the reaction CH2CCCCH* + O* → CHCCCCH* + OH* on Mo(110) by optB88-vdW//rev-vdW-DF2 (remark: the same calculation in rev-vdW-DF2 missed its lab check) → activation barrier from reactants adsorbed at infinite separation 1.64 eV
reaction Rh(EtCp)(chd)* + O* → Rh(cyclo[C(CHCH3)CHCHCHCH])(chd)* + OH* on Rh(111), chd: 1,3-cyclohexadiene by rev-vdW-DF2 (remark: this method missed its lab check) → activation barrier from reactants adsorbed at infinite separation 1.06 eV
the reaction TaBr5* + AlI3* → AlBrI3* + TaBr4* on Al-terminated Al3Ta(110) by RPBE//rev-vdW-DF2 (remark: further bonds break past the saddle) → activation barrier from reactants adsorbed at infinite separation 1.14 eV
reaction between surface-bound H₂O and one bromine adatom that leaves HBr and OH adsorbed on the Si-terminated (10-11) face of hexagonal MoSi₂ by optB88-vdW//rev-vdW-DF2 (remark: the same calculation in rev-vdW-DF2 missed its lab check; the surface itself rearranges) → activation barrier from reactants adsorbed at infinite separation 0.49 eV
the reaction Ti(CH3)Cl3* + SiI3* → Ti(CH3)Cl2* + SiClI3* on Si-terminated C54-TiSi2(111) by RPBE//rev-vdW-DF2 (remark: close to its periodic image, so may depend on the cell's size; further bonds break past the saddle) → activation barrier from reactants adsorbed at infinite separation 1.40 eV
TiHBr₃* + H* → TiBr₃* + H₂* on γ-TiAl(110) (Al termination) by r2SCAN+rVV10//rev-vdW-DF2 (remark: the same calculation in rev-vdW-DF2 missed its lab check; the saddle is only one stage's, and another may be higher; a lower path, on which other bonds change too, may exist; DFT didn't follow the whole path; the slab's lower magnetic state isn't used) → activation barrier from reactants adsorbed at infinite separation 1.54 eV
the reaction N2H4* + F* → NH2NH* + HF* on Ir(211) by rev-vdW-DF2 (remark: this method missed its lab check; the top lies below the separated reactants or products) → activation barrier from reactants adsorbed at infinite separation 0.27 eV
step SiH₄* + Cl* → SiH₃* + HCl* on Mo₃Si(110) with Si termination by RPBE//rev-vdW-DF2 → activation barrier from reactants adsorbed at infinite separation 1.38 eV
surface reaction of acac ligands with adsorbed HCOOH to adsorbed Hacac and HCOO on Ru(10-15), Hacac: acetylacetone (enol), acac: acetylacetonate by rev-vdW-DF2 (remark: this method missed its lab check; the barrier may be too low, as DFT didn't follow the whole path) → activation barrier from reactants adsorbed at infinite separation 0.32 eV
reaction CH₂CN* + O* → CHCN* + OH* on the Cu(111) surface by optB88-vdW//rev-vdW-DF2 (remark: the same calculation in rev-vdW-DF2 missed its lab check) → activation barrier from reactants adsorbed at infinite separation 0.90 eV
the reaction Ti(CH3)CpCl2* + H* → TiCpCl2* + CH4* on Al-terminated Al3Ti(110) by RPBE//rev-vdW-DF2 (remark: the barrier may be far too high, as the path may not begin at the reactant's lowest pose) → activation barrier from reactants adsorbed at infinite separation 0.64 eV
TaBr_ads + H_ads -> Ta_ads + HBr_ads on TaSi₂(10-12) (Si-terminated) by RPBE//rev-vdW-DF2 (remark: the saddle is mainly another motion than the bond's breaking; the top lies below the separated reactants or products) → activation barrier from reactants adsorbed at infinite separation 2.64 eV